First-principles data

r2SCAN run on Mo Σ5(310) GB + V_Mo (tight site) finished: average segregation energy per defect = -3.01 eV, grain boundary energy (GBE) = 1.86 J/m², grain-boundary free volume = 0.267 Å
LDA (VASP, on a learned potential's structure, mesh ang: 32) run on Σ5(310) tilt boundary in copper with carbon both occupying interstice 2 and replacing the large-volume host atom, and sulfur replacing the small-volume host atom finished: average segregation energy per defect = -1.05 eV, grain boundary energy (GBE) = -1.51 J/m²
PET-MAD (a learned potential) run on Σ27(115) Rh GB with S_Rh at the large-volume site finished: average segregation energy per defect = -0.64 eV, grain boundary energy (GBE) = 0.71 J/m², grain-boundary free volume = 1.19 Å
LDA (VASP, on a learned potential's structure, mesh ang: 32) run on a (10-12) grain boundary in Ru with S in hole 2 finished: average segregation energy per defect = -1.59 eV, grain boundary energy (GBE) = -0.41 J/m²